{"formula": "ordered Mg0.8Zn0.2O", "sg": "No. 12", "xc": "r2SCAN meta-GGA", "mean atomic volume [Å³/atom]": 9.4}
{"formula": "MgAg2GeS4 (120) surface", "sg": "No. 31", "case": "top layer AgS, then Mg, S and S, from the bulk band edges", "xc": "HSE06 hybrid DFT", "conduction band minimum below the vacuum level [eV]": 3.95}